formula	symmetry	case	method	remark	net spin on the atom (in its Voronoi cell) [electrons]
α-quartz SiO2	P3221	complex formed by Ga incorporated on the Si sublattice and a Li interstitial defect, charge +1, spin 1/2, about C1 symmetry, nucleus: Si with 4 O at 1.59 to 1.70 Å, 1.7 Å from the atom with the most spin	PBEsol on HSE06 geometries	HSE06, which gave the structure, may spread the hole too far	-0.010